First-principles data

A neutral Cd vacancy (V_Cd) (6-fold site) in Cd2Mn3O8 (space group P63mc, #186) (26-atom host supercell) was studied in PBE, where its total magnetic moment per cell equals 16 μB and its largest atomic spin magnetic moment equals 2.582 μB.
N substituting for O (site 6 of 6) in TaNbO5 (space group P2/m) (10% N) was studied in PBEsol (remark: doubtful), where its total magnetic moment per cell equals 0.143 μB and its largest atomic spin magnetic moment equals 0.106 μB.
Al substituting for Si (site 2 of 3) in PbSiC2 (space group P3m1) (1 in 9) was studied in r2SCAN (remark: doubtful), where its total magnetic moment per cell equals 0.250 μB and its largest atomic spin magnetic moment equals 0.035 μB.
A S substitutional on I (S_I) in silver iodide (AgI) (space group I-4m2, #119) (1-in-16 doping, with +3% equibiaxial strain parallel to (001)) was studied in revPBE (remark: doubtful), where its total magnetic moment per cell equals 0.001 μB and its largest atomic spin magnetic moment equals 0.000 μB.
Within WC, a La substitutional on Ba (La_Ba) in Ba2CaS6W (space group I4/m, #87) (substitution level 1/6) (remark: doubtful) is found to have a total magnetic moment per cell of 0.061 μB and a largest atomic spin magnetic moment of 0.014 μB.
A neutral Sn vacancy (V_Sn) (site 2 of 2) in O8Sn3Ti (space group Cmmm, #65) (24-atom host supercell) was studied in PBEsol (remark: doubtful), where its total magnetic moment per cell equals 3.943 μB and its largest atomic spin magnetic moment equals 0.571 μB.
An Au substitutional on Mn (Au_Mn) in HfMnO3 (space group R3c, #161) (substitution level 1/8) was studied in r²SCAN+rVV10, where its total magnetic moment per cell equals 4 μB and its largest atomic spin magnetic moment equals 3.968 μB.
Within optB88-vdW, a Sb substitutional on Se (Sb_Se) in Ga2SSe (space group P-6m2, #187) (substitution level 1/8) (remark: doubtful) is found to have a total magnetic moment per cell of 0.333 μB and a largest atomic spin magnetic moment of 0.142 μB.